RPBE gives Co4 Fe2 Pb1 Si1 in R-3m, #166 (-1% equibiaxial strain in (0001)) a D(E) averaged from about 0.2 eV below to about 0.2 eV above E_F of 0.629 states/eV per atom, a spin polarization P close to the Fermi level of -27.33 % and a max. atomic spin moment m_s of 2.736 μ_B.